GGA-PBE predicts that rhombohedral strontium nitride chloride (Sr2NCl) (space group #166) ((0001) in-plane biaxial strain of -4.5%) (remark: without LO-TO splitting) has a highest optical phonon frequency at Γ of 421 1/cm.

PET-OMat-S (machine-learned potential) predicts that TaZn2 (space group Cmmm) (remark: without LO-TO splitting) has a highest optical phonon frequency at Γ of 216 1/cm.

PET-MAD-S 1.6 (machine-learned potential) gives tetragonal ordered W0.5Mo0.5Se3 (space group #123) (remark: without LO-TO splitting) a highest optical phonon frequency at Γ of 255 1/cm.

PET-OMat-S (machine-learned potential) gives Al4PSb3 (space group Pmm2) (+2% biaxial strain in the (001) plane, other dimensions held) (remark: without LO-TO splitting) a highest optical phonon frequency at Γ of 366 1/cm.

MACE-MPA-0 (machine-learned potential) gives rhombohedral Se5 Sn1 Zn4 (space group #166) (remark: without LO-TO splitting) a highest optical phonon frequency at Γ of 172 1/cm.

SevenNet-0+D3(BJ) (machine-learned potential) predicts that rhombohedral Lu1 O3 Sc1 (space group #167) (remark: without LO-TO splitting) has a highest optical phonon frequency at Γ of 628 1/cm.

MACE-MPA-0 (machine-learned potential) gives L10 PtZn (space group #123) ((001) in-plane biaxial strain of -2.4%) (remark: without LO-TO splitting) a highest optical phonon frequency at Γ of 183 1/cm.

MACE-MPA-0 (machine-learned potential) gives hexagonal ordered W0.5Mo0.5Ru3 (space group #187) (remark: without LO-TO splitting) a highest optical phonon frequency at Γ of 193 1/cm.

MACE-MPA-0 (machine-learned potential) predicts that CsLiNb2O6 (space group R3m) (remark: without LO-TO splitting) has a highest optical phonon frequency at Γ of 830 1/cm.

GFN1-xTB (tight binding) gives rocksalt titanium nitride (space group #225) (ε_[001] = -1.5%, uniaxial) (remark: without LO-TO splitting) a highest optical phonon frequency at Γ of 322 1/cm.

r²SCAN predicts that a 2D sheet of tantalum disulfide (TaS2) (remark: without LO-TO splitting) has a highest optical phonon frequency at Γ of 372 1/cm.

r²SCAN+D3(BJ) gives tetragonal O4 Pa1 Y1 (space group #141) (remark: without LO-TO splitting) a highest optical phonon frequency at Γ of 669 1/cm.

GGA-PBE gives In4PAs3 (space group Cmm2) (remark: without LO-TO splitting) a highest optical phonon frequency at Γ of 294 1/cm.

vdW-DF2 gives Li2AgAl (space group Fm-3m) (remark: without LO-TO splitting) a highest optical phonon frequency at Γ of 362 1/cm.

MACE-MPA-0 (machine-learned potential) gives RhNi2Cu (space group Cmmm) (remark: without LO-TO splitting) a highest optical phonon frequency at Γ of 259 1/cm.

MACE-MPA-0 (machine-learned potential) gives cubic Cd1 La2 S4 (space group #227) (remark: without LO-TO splitting) a highest optical phonon frequency at Γ of 293 1/cm.